* F-43m YNiSb(110) on F-43m GaP(110): r²SCAN+rVV10 with HSE06 band edges hole barrier from the film into the substrate 0.822 eV, electron barrier from the substrate into the film -0.990 eV
* Pm-3m KMgH3(100) on F-43m GaAs(100), fit 2: r²SCAN+rVV10 shortest interatomic distance across the interface 1.59 Å, interface dipole -2.95 eV
* AlP/Al0.375Ga0.625As0.1875P0.8125 heterojunction, pseudomorphic on In0.0625Ga0.9375P(001): HSE06+SOC electron barrier from the first layer into the second layer 0.382 eV, hole barrier from the first layer into the second layer -0.532 eV, calculated bandgap of the first layer 2.25 eV, calculated bandgap of the second layer 2.10 eV
* R-3 Mo3Te4(11-20) on Cmcm InI(010): r²SCAN+rVV10 (remark: this method failed a lab check: work of separation) work of separation W_sep 0.224 J/m²
* 1L PtSe2/1T-TaSe2: r²SCAN+rVV10 energy per unit area to separate the interface into unrelaxed slabs 0.279 J/m², vertical distance between the monolayer and the surface 3.35 Å, contact work function 4.85 eV
* cubic YMg(111)/hexagonal Ru(10-11) interface, coincidence cell 4: r²SCAN+rVV10 work of separation W_sep 3.72 J/m², shortest interatomic distance across the interface 2.54 Å, contact potential difference -2.19 eV
* trigonal Si3N4(10-10)/orthorhombic Bi2GeO5(100) interface: r²SCAN+rVV10 work of separation W_sep 3.22 J/m², shortest interatomic distance across the interface 1.64 Å, interface dipole 1.30 eV
* (100) Cu2CaO2 surface (space group I41/amd): r²SCAN ionization potential 3.97 eV
* F-43m BeTe(110) on Ia-3 Sc2O3(110): r²SCAN+rVV10 work of separation W_sep 0.742 J/m², shortest interatomic distance across the interface 1.51 Å, interface dipole 1.73 eV
* P-6m2 GaSe(0001) on P63mc CdS(11-20): r²SCAN+rVV10 with HSE06 band edges hole barrier from the film into the substrate 0.950 eV, electron barrier from the substrate into the film 0.539 eV
* orthorhombic PtSi(011)/hexagonal BaAg5(10-10) interface: r²SCAN+rVV10 work of separation W_sep 2.20 J/m², shortest interatomic distance across the interface 2.39 Å, contact potential difference 2.19 eV
* cubic CaS(100)/cubic TiCoSb(110) interface, coincidence cell 3: r²SCAN+rVV10 work of separation W_sep 0.791 J/m², shortest interatomic distance across the interface 2.37 Å, interface dipole -1.32 eV
* fcc Au(111) on an orthorhombic KAs(010) substrate, coincidence cell 2: r²SCAN+rVV10 with HSE06 band edges (remark: this method failed a lab check: a barrier's change between two metals on one substrate) Schottky barrier height for electrons 1.13 eV, Schottky barrier height for holes 0.215 eV
* WTe2/SnSe heterobilayer: r²SCAN+rVV10 with HSE06 band edges electron barrier from the bottom layer into the top layer -0.430 eV
* Fm-3m Al(100) on Pm-3m KHgF3(100): r²SCAN+rVV10 shortest interatomic distance across the interface 1.70 Å, interface dipole 0.0841 eV
* cubic GaAs(111)B on top of orthorhombic Ag2BaSnS4(010): r²SCAN+rVV10 with HSE06 band edges hole barrier from the film into the substrate 0.178 eV, electron barrier from the substrate into the film 0.163 eV